{"formula": "Y2Os", "sg": "I4/mcm", "xc": "PBE", "calculated Eg [eV]": 0.0}
{"formula": "Σ11(113) grain boundary in platinum with segregated boron", "xc": "Our DFT code (PBE)", "γGB [J/m²]": 0.173, "energy of segregation of the least tightly bound solute [eV]": -0.380, "excess volume per GB area ΔV/A [angstrom]": 0.314}
{"formula": "TlGaS2", "sg": "I4/mcm", "case": "(110)-oriented surface", "xc": "r2SCAN+rVV10", "semilocal IP [eV]": 4.68, "electron affinity (semilocal DFT) [eV]": 3.71}
{"formula": "high-k/metal gate stack of TiN over 1.8 nm HfO2 over 0.4 nm SiO2 with 3 N incorporated in the oxygen plane", "xc": "drift-diffusion with the PBEsol barrier (HSE06 oxide band edges)", "threshold voltage Vth [V]": -0.0243, "channel sheet density Ns [10¹²/cm²]": 15.5}
{"formula": "MgCu2-type SrAl2", "xc": "PBE", "D_calc [g/cm³]": 3.31, "E_compound − E_competing phases [meV per atom]": 7, "cohesive energy (E_coh) [eV atom⁻¹]": 3.08, "Fermi-level density of states [per eV per atom]": 0.49, "experiment": "SrAl2 (orthorhombic, Imma): density = 3.12 g/cm³"}
{"formula": "Li3LaI6", "sg": "C2/m", "case": "Te dopant on an I site (TeI)", "xc": "r2SCAN+rVV10, against HSE06's band edges", "defect donor level below the conduction band edge [eV]": 3.08, "acceptor level position above Ev [eV]": 1.57, "deepest defect energy level (above the VBM or below the CBM, whichever is closer) [eV]": 1.57}
{"formula": "B-doped Si (N_B = 1 × 10¹⁷ cm⁻³, strain ε = +0.165%)", "xc": "VASP (PBEsol)", "remark": "the next with an even envelope", "separation from the next energy level [meV]": 10.8}
{"formula": "GaAs, doped with 10^18.5 cm⁻³ Zn, grown at 520 °C with anion share 0.6 and 10^−1 bar of hydrogen, annealed at 400 °C", "xc": "VASP (PBEsol with hybrid band edges)", "log₁₀(p/cm⁻³)": 18.50, "log10 of the compensating charge density in cm⁻³": 13.76, "μ − μ_sat [eV]": -0.289}
{"formula": "TiVTc2", "sg": "Fm-3m", "xc": "r2SCAN+rVV10", "V/N [Å^3/atom]": 14}
{"formula": "ZrN/HfO2 (1.8 nm)/SiO2 (0.7 nm) stack with 3 N in the O plane, 4 Hf in the contact plane and 2 C in the second plane", "xc": "PBEsol interface lineup with HSE06 oxide band edges", "WF_eff [eV]": 3.90}
{"formula": "NaAlTe2", "sg": "I-42d", "xc": "r2SCAN+rVV10", "V/N [Å^3/atom]": 33}
{"formula": "Sc2Pt2Hg", "sg": "P4mm", "xc": "r2SCAN+rVV10", "magnetization M [μB/atom]": 0.0}
{"formula": "10^20.35 cm⁻³ Ta-doped WS2 from growth at 1100 °C and anion share 0.85", "xc": "Our DFT code (r2SCAN)", "remark": "an upper limit", "log10 of the compensating charge density in cm⁻³": 12}
{"formula": "YGeCl5", "sg": "C2/m", "case": "(001) surface", "xc": "r2SCAN+D4", "surface energy per unit area [J/m²]": 0.1}
{"formula": "TmTa3S6", "sg": "R32", "case": "face: (0 0 1)", "xc": "r²SCAN", "ECS flatness": 1.15, "elongation of the Wulff shape": 1, "Wulff shape sphericity Ψ": 0.93, "area fraction of {001} facets in the Wulff shape [%]": 21}
{"formula": "YRhPb", "sg": "P-62m", "xc": "PBE", "magnetization M [μB/atom]": 0.0}